Computed values

formula & symmetry & case & theory & remark & result & measured \\
\hline
Ca$_3$Hf$_2$TaN$_6$ & #12 & (100) facet, film 20.8 angstroms in thickness & SOGGA & doubtful: it includes the strain energy of another functional's geometry & E$_{surf}$ 1.22 J m-2 & - \\
delafossite AgInO$_2$ & #166 & Fe substituting for In (FeIn), 1 of 7 replaced & r²SCAN & doubtful: the run may have ended in a false, metastable or unconverged electronic or spin state & computed largest eigenvalue gap in the neighborhood of the Fermi level 0.821 eV; computed gap between the highest occupied and lowest unoccupied levels 0.000 eV & undoped AgInO2 (R-3m): band gap 2.0 eV \\